{"compound": "Hf2Si", "space_group": "I4/mcm", "system": "As substituting for Si, 1 in 8", "method": "r2SCAN meta-GGA", "near-Fermi-level density of states (DOS, window half-width ≈ 0.4 eV) [states/eV per atom]": 0.377}
{"compound": "Ag9AuSn4", "space_group": "P-1", "system": "close pair", "method": "HSE06 hybrid DFT", "remark": "doubtful: it includes the strain energy of another functional's geometry", "E(pair) − E(isolated defects) [eV]": 0.041}
{"compound": "Au8MgIn15", "space_group": "F-43m", "method": "DFT (PBEsol)", "remark": "doubtful", "near-Fermi-level density of states (DOS, window half-width ≈ 0.4 eV) [states/eV per atom]": 0.314}
{"compound": "Mg2ScPd", "space_group": "F-43m", "system": "(110) surface, 7.1 Å film", "method": "v2-sregTM", "near-Fermi-level density of states (DOS, window half-width ≈ 0.2 eV) [states/eV per atom]": 0.860}
{"compound": "NbFe3", "space_group": "Pm-3m", "method": "DFT (PBEsol)", "calculated energy gap [eV]": 0.00}
{"compound": "ordered Mg1.5Zn1.5Ga", "space_group": "Cmcm", "method": "WC", "remark": "doubtful: it includes the strain energy of another functional's geometry", "ΔHf [eV/atom]": -0.08}
{"compound": "LaCrAs2", "space_group": "R-3m", "system": "(11-20) surface plane, 8.0 Å film", "method": "GAM", "calculated energy gap [eV]": 0.00}
{"compound": "In4N3P", "space_group": "Pm", "system": "C substituting for N (site 2 of 3), 1 in 12", "method": "r2SCAN meta-GGA", "cell parameter a [Å]": 6.058, "unit-cell edge length b [Å]": 3.618, "unit-cell edge length c [Å]": 6.511, "avg. dopant–NN distance (4 neighbors) [Å]": 2.164, "ΔV_atom/V_atom [%]": 0.254}